First-principles data

HSE06 gives interstitial O near the interface of amorphous SiO2 on amorphous InGaZnO4 (4.7 Å into the amorphous InGaZnO4 from interface 1, bonded to 1 In + 1 O + 1 Zn at charge +2, bonded to 1 Ga + 1 In + 1 Zn at charge -2) (remark: one site in one model; not converged with the cell's size; its depth differs with its charge; this method missed its lab check; includes rebonding) a vertical level above valence band of amorphous InGaZnO4 (charge +1 to 0) of 3.46 eV, a relaxation energy after the vertical transition (charge +1 to 0) of 2.19 eV and a mass-weighted displacement ΔQ between the charge states (+1/0) of 19.8 amu^½ Å.
HSE06 gives oxygen interstitial near the heterointerface of an amorphous HfO2 film on amorphous InGaZnO4 (3.2 Å into the amorphous HfO2 from interface 2, bonded to 1 Hf + 1 O at charge +2, bonded to 1 Ga + 2 In + 1 Zn at charge -2) (remark: one site in one model; one charge is only metastable; the defect moves or rebonds away from this site; its depth differs with its charge; this method missed its lab check; includes rebonding) a vertical level above valence band of amorphous InGaZnO4 (charge -1 to 0) of 0.44 eV, a relaxation energy after the vertical transition (charge -1 to 0) of 2.33 eV and a mass-weighted displacement ΔQ between the charge states (0/-1) of 7.2 amu^½ Å.